Simulation summary

SOGGA run on tetragonal CuMn4Hf5 in P4/mmm finished: density of states within about 0.2 eV of the Fermi level = 1.222 states/eV per atom, largest spin moment on one atom = 0.000 μB
v2-sregTM run on TaAu2 in Cmmm finished: calculated band gap = 0.0 eV
DFT-PBEsol run on hexagonal SnZr4C2Se in P-6m2 finished: lowest optical phonon at the zone centre (negative if imaginary) = 75.84 cm⁻¹
DFT-r2SCAN run on hexagonal Al2CdB6 in P6/mmm finished: bulk modulus = 182 GPa